crystal; space group; system; method; result
CuGeAsTe; R3m; (0001) surface; the study of adsorption in HSE06+D4 (starting from r2SCAN+rVV10's structures); COOH adsorption energy (HSE06+D4) -0.61 eV
Sc3Hf6Ti3AsTe23; P31m; (0001) surface; the study of adsorption in HSE06+D4 (starting from r2SCAN's structures); "COOH adsorption energy (HSE06+D4) -1.01 eV; HCOO adsorption energy (HSE06+D4) -0.79 eV; E_ads(COOH) − E_ads(HCOO) (HSE06+D4) -0.22 eV"